First-principles data

Q: What does TASK give for In-on-Si substitutional defect near the amorphous SiO2/amorphous InGaZnO4 heterointerface (distance to interface 1 = 1.4 Å, in a-SiO2, O coordination number 4) (remark: one site in one model; one charge is only metastable; the same calculation in HSE06 missed its lab check)?
A: The thermodynamic transition level ε(+1/0) relative to the valence band maximum of amorphous InGaZnO4 is -0.06 eV and the thermodynamic transition level ε(0/-1) relative to the valence band maximum of amorphous InGaZnO4 is -0.26 eV.

Q: What does DFT-r2SCAN give for O-deficient site (V_O) with 2 F added, close to the a-HfO2/a-InGaZnO4 interface (0.0 Å from interface 1 on the amorphous HfO2 side) (remark: one site in one model; a metastable level in HSE06; includes a wider rearrangement of the stack; involves a charge at which the stack's own anions bond to each other; the same calculation in HSE06 missed its lab check)?
A: The thermodynamic transition level ε(+2/+1) relative to the valence band maximum of amorphous InGaZnO4 is 0.97 eV.